Calculated properties

sellaite (F2Mg), interstitial phosphorus by DD-RSH-CAM -> distance from the P atom to its nearest neighbour, Mg (charge -3) 2.37 Å
MgO, phosphorus on the oxygen site by DFT-HSE06 -> distance from the P atom to its nearest neighbour, Mg (charge 0) 2.31 Å, displacement of the P atom from the lattice site (charge 0) 0.00 Å